{"formula": "K2Ca6Si4O15", "sg": "P2/c, No. 13", "xc": "DFT (r2SCAN)", "hole mass (at 2° from a) [m_e]": 6.0, "hole mass (along b) [m_e]": 8.3, "hole mass (at 2° from the normal to the ab plane) [m_e]": 11}